amorphous Al2O3 surface bearing 7.2 OH groups per nm², reaction O-H* + ZnEt2 → O-ZnEt* + C2H6 (ZnEt2 = diethylzinc), slab cell with a surface area of 1.11 nm² | r2SCAN+rVV10 (remark: not checked against measurements; one patch of a glass that a learned potential made; the slab has a lower form) | reaction energy from the separated reactants to the adsorbed products: -2.36 eV | ΔEr for non-interacting reactants going to non-interacting products: -2.03 eV | by-product desorption energy: 0.32 eV
solid Fe(C5Me5)2, molecular crystal, space group Cmce, 2 formula units per primitive cell | rev-vdW-DF2 (remark: this method missed its lab check on differences between like compounds; probably too high, as the crystal has no thermal expansion or disorder) | ΔS_subl (T = 298 K, P = 1 bar): 198 J/(mol K)
amorphous SiO2 with 4.1 OH per nm², reaction O-[C3H9Si]* + MoCp2H2 → O-MoH(C5H5)2* + [C3H9Si]H (MoCp2H2 = bis(cyclopentadienyl)dihydridomolybdenum) at a full inhibitor layer of (dimethylamino)trimethylsilane (bound by SiMe3(NMe2) + H* → SiC3H9* + C2H7N; 2.8 per nm²), 1.45 nm² cell | HSE06-D3(BJ)//r2SCAN+rVV10 (remark: not checked against measurements; a spectator ligand has slipped on or left its metal; one patch of a glass that a learned potential made; the slab has a lower form) | transition-state energy referenced to the reactants at infinite separation: 3.22 eV | energy barrier with respect to the adsorbed state: 3.86 eV
AlSb in F-43m, oxygen at an interstitial site (O(i)), charge -2, defect conc. 1E20 cm-3, w/o free-carrier scattering | PBEsol (partly with r2SCAN force constants) + T-matrix and Boltzmann transport (remark: the same calculation in r2SCAN missed its lab check on dopants that give free carriers; the defect's scattering is probably a little low) | average defect scattering rate of 0.5 THz phonons from the force-constant difference alone: 0.18 ns⁻¹ | average defect scattering rate of 1 THz phonons from the force-constant difference alone: 3.9 ns⁻¹ | average defect scattering rate of 1.5 THz phonons from the force-constant difference alone: 67 ns⁻¹ | average defect scattering rate of 2 THz phonons from the force-constant difference alone: 100 ns⁻¹ | average defect scattering rate of 3 THz phonons from the force-constant difference alone: 150 ns⁻¹
surface-hydroxylated m-HfO2(-111) (2.3 OH_t and 2.3 OH_br per nm²), surface Hf atom (bonded to 5 O, and to F of the adsorbate; 2.0 Å below the adsorbate-free surface's top heavy atom) beside reacted NF3 (split into FN (on O) and 2 × F (on Hf)), at a coverage of 0.76/nm² | r2SCAN+rVV10 (remark: other products may be lower) | distance from Hf to its nearest bonded O neighbour: 1.95 angstrom | maximum Hf–O bond length: 2.24 angstrom | length of the Hf-F bond to the adsorbed species: 2.19 angstrom
gas-phase reaction SiH3(OiPr) → SiH3(OH) + propene | CCSD(T)//PBE0-D3(BJ) (remark: not checked against measurements) | enthalpy change of the reaction at 298 K: 58.0 kJ/mol
isolated neutral Ne–Ca diatomic system, ΔE = E_pair − ΣE_atom, lowest electronic state identified | scalar-relativistic LDA (remark: not checked against measurements) | pair interaction energy at an interatomic distance of 1.5 Å: 5.938 eV | pair interaction energy at an interatomic distance of 1.6 Å: 3.745 eV | pair interaction energy at an interatomic distance of 1.8 Å: 1.479 eV | pair interaction energy at an interatomic distance of 2 Å: 0.615 eV | pair interaction energy at an interatomic distance of 2.2 Å: 0.293 eV | pair interaction energy at an interatomic distance of 2.4 Å: 0.162 eV
adsorbed SiH2I2 on Mo(111) | detailed balance with unit sticking on optB88-vdW//rev-vdW-DF2 (remark: the same calculation in rev-vdW-DF2 missed its lab check on binding energies; some starts fell apart, so it may be short-lived) | log10(kd/s⁻¹) for desorption at 200 °C: 2.3 | log10(kd/s⁻¹) for desorption at 300 °C: 4.7 | log10(kd/s⁻¹) for desorption at 400 °C: 6.3
InGaZnO4 in P2/m, interstitial H next to interstitial O, with its cations ordered, net spin 0 μB at charge +1 and 1 μB at charge 0, in a metastable form at charge +1 | r2SCAN (remark: one charge is never the lowest (negative U); this method missed its lab check) | (+1/0) donor level above the valence band: 1.06 eV | (+1/0) donor level below the conduction band: 0.73 eV
β-Ga2O3, oxygen-site phosphorus (P(O)), charge +1, on the O site with 3 Ga at 1.84 to 1.94 Å, atom: Ga with 5 O at 1.87 to 2.38 Å and 1 P at 2.24 Å, 2.2 Å from the defect | HSE06 ΔSCF on r2SCAN geometries (remark: such values missed their lab check, which had only other elements) | ΔEB(Ga 2p) relative to the same site in the perfect lattice: 0.25 eV | Ga 2p XPS chemical shift vs. the mean of all gallium sites in the defect-free crystal: 0.20 eV
CoCl2(10-14) plus one CoCl2 unit, reaction Co* + 2 Cl* → CoCl2(g) at the added Co atom (originally bonded to 4 Cl), A = 1.49 nm² per surface cell | HSE06-D3(BJ)//r2SCAN+rVV10 (remark: not checked against measurements) | etch product desorption energy: 1.43 eV
bare ruthenium(0001), bis(ethylcyclopentadienyl)ruthenium adsorbed on a full inhibitor layer of thiophene (bound by thiophene → C4H4S*; 2.5 per nm²), less one molecule per cell,, slab cell with a surface area of 1.57 nm² | transition-state theory on rev-vdW-DF2//r2SCAN+rVV10 (remark: not checked against measurements; with estimated vibrations) | Arrhenius Ea for molecular desorption at 250 °C: 0.90 eV | log10 k_des (k_des in s⁻¹) for desorption of the intact molecule at 150 °C: 7.4 | log10 k_des (k_des in s⁻¹) for desorption of the intact molecule at 250 °C: 9.5 | log10 k_des (k_des in s⁻¹) for desorption of the intact molecule at 350 °C: 10.9
solution-phase reaction H3PO4 + Ge(OH)3(OGeF2(OH)) = P(O)(OH)2(OGeF2(OH)) + Ge(OH)4 (forward direction, solvent: water), 1 M undissociated species in pure water, implicit solvent only | r2SCAN-D4/SMD//B3LYP-D4 (remark: checked against only a few measurements) | ΔG at 25 °C: 15.4 kJ/mol
Al(CH3)3* dissociation to Al(CH3)2* and CH3* on the Al-terminated RuAl(100) surface at a precoverage of 22.3 Ru nm⁻², lateral cell area: 1.07 nm² | rev-vdW-DF2 (remark: this method missed its lab check on clean surfaces' barriers; the program warned about an electronic state; an adsorbed state may be short-lived; it may split as it lands; the layer is metastable; no saddle was found on the path) | top of the proposed energy profile, referenced to the adsorbed reactant: 0.14 eV
gas-phase dissociation SiCpCl2⁻ → SiCpCl⁻ (rearranged) + Cl | ωB97M-V//ωB97X-D3(BJ) (remark: not checked against measurements) | energy of dissociation at 0 K: 4.77 eV
interstitial N atom beneath the tetragonal WSi2(112) surface with Si termination, N coverage of 1.2 atoms/nm², most favorable site 2.15 to 4.3 Å beneath the surface | rev-vdW-DF2 (remark: this method missed its lab check on pure metals) | solution energy of nitrogen with respect to gaseous NH3 less 3/2 H2 (exothermic negative): 2.57 eV | energy relative to adsorbed N: 2.70 eV
crystalline GaAs (F-43m) containing 6.25 Be_Ga impurities per hundred Ga sites (1.4×10²¹ cm⁻³), periodic dopants in the neutral charge state, lattice vectors of the r2SCAN-relaxed undoped host, spin-orbit effects omitted | TASK on r2SCAN geometries (remark: not checked against measurements) | Ec(L) − E_CBM in the undoped host: 0.340 eV | doping-induced change in the conduction valley offset EL − Ec: -0.056 eV
Mo_6 cluster on the clean Ta-terminated θ-TaN(0001) surface, most stable cluster geometry obtained, surface reaction not included | r2SCAN+rVV10 (remark: this method missed its lab check; a larger cell may hold a lower, longer shape; the program warned about an electronic state; the slab's magnetism may be an artefact) | per-atom dissociation energy of the supported cluster into isolated adatoms: 0.41 eV | binding energy of one atom to the rest of the adsorbed cluster, relative to an isolated adatom (positive if bound): 0.54 eV | E_form per atom (vs. bulk metal): 0.60 eV | mean adsorption energy per atom relative to free atoms (positive = exothermic): 5.39 eV | dissociation energy into adsorbed 4-atom and 2-atom clusters: 0.03 eV | dissociation energy into adsorbed 3-atom and 3-atom clusters: 0.44 eV
the gas-phase dissociative ionization e⁻ + Mo(vinyl)F5 → Mo(vinyl)F4 + F⁺ + 2 e⁻ | B2GP-PLYP-D3(BJ)//ωB97X-D3(BJ) (remark: not checked against measurements) | thermodynamic energy threshold E_thr at 0 K: 20.46 eV
gas-phase dissociative ionization e⁻ + BMe2(SMe) → BMe2⁺ + SMe + 2 e⁻ | B2GP-PLYP-D3(BJ)//ωB97X-D3(BJ) (remark: not checked against measurements) | thermodynamic energy threshold E_thr at 0 K: 10.48 eV
gas-phase dissociative electron attachment e⁻ + HfMe → Hf + CH3⁻ | r2SCAN-D4//ωB97X-D3(BJ) (remark: not checked against measurements; an atom's spin-orbit lowering may be too small) | thermodynamic energy threshold E_thr at 0 K: 3.02 eV
As dangling bond (back-bonds to one As, one Ga and one In) near Al2O3 on In0.5Ga0.5As(001) with an As-terminated surface, 1.4 Å into the In0.5Ga0.5As from interface 2, the lower As-terminated (001) face of In0.5Ga0.5As against Al2O3, total charge 0, reaction: As• + NH3 → As-NH2 + H | LC-ωPBE (remark: one path at one site in one model; the bonds that change differ from those named; the released atom ends up bonded, not free; the products have a lower arrangement; not checked against measurements) | formation energy of the final state from the neutral dangling bond and gas-phase NH3: -0.51 eV
the Cu vacancy on fcc Cu(210), ideal cut | PBEsol + transition-state theory with r2SCAN vibrations (remark: the same calculation in r2SCAN missed its lab check on pure metals' adatoms; this ideal face wouldn't be stable in equilibrium) | log10 D_defect (cm²/s) at 300 °C, ⊥ [001]: -8.6
clean Si(100)-p(2×2) surface with asymmetric dimers, surface Si atom (bonded to 2 Si, and to Cl and P of the adsorbate; 0.1 Å below the adsorbate-free surface's top heavy atom) beside reacted PCl3 (split into P (on Si) and 3 × Cl (on Si)), at a coverage of 0.85/nm² | r2SCAN ΔSCF on r2SCAN+rVV10 geometries (remark: its lab check passed, but had no case like this; other products may be lower) | Si 2p3/2 core ionization energy (relative to the vacuum level of the surface with no adsorbate, calibrated using one experimental peak): 105.34 eV | EB(Si 2p3/2) − EB(substrate Si 2p3/2): 1.09 eV | Si 2p3/2 initial-state shift vs. the substrate line: 0.87 eV | relaxation contribution to the Si 2p3/2 chemical shift with respect to the substrate peak: 0.22 eV